Task: estimate the MACE-MPA-0 (machine-learned potential) result for a Cd_Zn center (next to 4 Au and 4 Zn) in Zr-Au-Zn compound ZrAuZn₂ (F4̄3m) (1 in every 16 substituted).
Answer: substitutional energy 0.15 eV

Q: What does optB86b-vdW give for Cd substituting for Al in AlSBr (C2/m) (1 in 12) (remark: doubtful: it includes the strain energy of another functional's geometry)?
A: The substitutional energy is 2.85 eV.

Task: estimate the mBEEF result for a W_Nb center in cubic NbC (1 in every 16 substituted) (remark: doubtful).
Answer: substitutional energy 1.71 eV

Task: estimate the GAM result for a B_Ga center (next to 4 Sb) in InGa₃P₂Sb₂ (P4̄m2) (1 in every 12 substituted).
Answer: substitutional energy 1.81 eV

Q: What does PBEsol give for a K_Sr center in cubic perovskite SrFeO₃ (1 in every 8 substituted)?
A: The substitutional energy is 4.07 eV.

Task: estimate the MACE-MPA-0 (machine-learned potential) result for a Co_Ni center in palladium nickel sulfide (PdNi₂S₄) (I4₁/amd) (1 in every 8 substituted).
Answer: substitutional energy -0.28 eV

Task: estimate the PET-OMat-S (machine-learned potential) result for Y substituting for Lu in M-type LuTaO4 (C2/c) (1 in 4).
Answer: substitutional energy 0.13 eV

Q: What does HSE06 give for a W_V center in zircon-type BiVO₄ (1 in every 6 substituted) (remark: doubtful: it includes the strain energy of another functional's geometry)?
A: The substitutional energy is 2.67 eV.

Q: What does LDA give for an In_Pb center in PbBiO₂F (P2₁/m) (1 in every 6 substituted) (remark: doubtful: it includes the strain energy of another functional's geometry)?
A: The substitutional energy is 0.60 eV.

Task: estimate the HSE06 result for S substituting for Sb in LiMnSb (P4/nmm) (1 in 8) (remark: doubtful: it includes the strain energy of another functional's geometry).
Answer: substitutional energy -0.13 eV

Task: estimate the r2SCAN+rVV10 result for a Bi_Mn center in cadmium manganese mercury telluride (Cd₂MnHgTe₄) (Pmm2) (1 in every 4 substituted).
Answer: substitutional energy 2.31 eV

Q: What does r2SCAN give for a P_O center (5-fold site) in lanthanum vanadium oxide (LaVO₃) (Pnma) (1 in every 24 substituted) (remark: not the ground state)?
A: The substitutional energy is 6.43 eV.